First-principles data

orthorhombic intermetallic ZrTiIr (Imma, orthorhombic), -0.5% biaxial strain parallel to (001)
functional: DFT (r2SCAN)
first-shell Ir bond distance (max.): 3.151 Å
lattice strain Δd/d_0 of the (001) planes: 0.500 %

orthorhombic iridium boride (Ir3B2) (Imma, orthorhombic), uniaxial strain ε = -1.5% along [001]
functional: DFT (r2SCAN)
first-shell Ir bond distance (max.): 2.311 Å
average transverse strain: 0.435 %

monoclinic iridium silicide (IrSi) (P2_1/c, monoclinic), +1.2% biaxial strain parallel to (001)
functional: DFT (r2SCAN)
first-shell Ir bond distance (max.): 2.739 Å
lattice strain Δd/d_0 of the (001) planes: -1.337 %

monoclinic iridium rhodium silicide (IrRhSi2) (P2_1/m, monoclinic), -1% biaxial strain parallel to (010)
functional: DFT (r2SCAN)
first-shell Ir bond distance (max.): 3.207 Å
lattice strain Δd/d_0 of the (010) planes: 1.575 %

orthorhombic intermetallic ZrMnIr (Imma, orthorhombic), +1.5% biaxial strain parallel to (001)
functional: DFT (PBEsol)
first-shell Ir bond distance (max.): 3.001 Å
lattice strain Δd/d_0 of the (001) planes: -1.316 %

orthorhombic Zr2MnIr2CuAl2 (Fmm2, orthorhombic)
functional: DFT (r2SCAN)
first-shell Ir bond distance (max.): 3.174 Å